DFT results

[scalar-relativistic r2SCAN] an isolated pair of neutral Ga and I atoms, lowest electronic state found, positive if the I end is positive: dipole moment (0.7 Å apart) = 0.42 D, dipole moment (0.8 Å apart) = 0.26 D, dipole moment (0.9 Å apart) = 1.22 D, dipole moment (1 Å apart) = 2.20 D, dipole moment (1.1 Å apart) = 2.79 D, dipole moment (1.2 Å apart) = 3.08 D